Simulation summary

Crystal & Space group & Theory & Remark & Mixing energy relative to La$_2$AlGa and La$_2$AlGe in the Amm2 structure [meV atom⁻¹] \\
\hline
La6Al3Ga2Ge & C2 & PBEsol & doubtful: the cell and its end members may not have kept one structure & -2.428 \\